Simulation summary

According to HLE17, silver telluride [P6$_{3}$/mmc, no. 194] has a density of states within about 0.2 eV of the Fermi level of 0.063 states/eV per atom.
At the DFT-LDA level, Pb$_{3}$P$_{4}$ [P$\bar{4}$3m, no. 215] shows a volume of 24.8 Å³ per atom.
According to r2SCAN+D3(BJ), hafnium molybdenum tungsten oxide (HfMoWO8) [P3m1, No. 156] has a mean electron effective mass of 0.94 electron masses.
At the r2SCAN meta-GGA level, NaLi$_{2}$AuI$_{4}$ [I$\bar{4}$2m, no. 121] (remark: without LO-TO splitting) shows a highest zone-center phonon frequency of 279 cm⁻¹.